H-covered Si(110) with one adatom bound to each topmost Si, etch step (*Si)(*SiH)SiCl2 → the surface without it + SiCl2(g) (SiCl2 leaving; once the site has reacted with 1 HCl), 1.25 nm² cell | r²SCAN+rVV10 | Si-Si distance at the transition state (a bond that the reaction breaks, shorter of two) 2.51 Å | Si-Si distance at the transition state (a bond that the reaction breaks, longer of two) 3.75 Å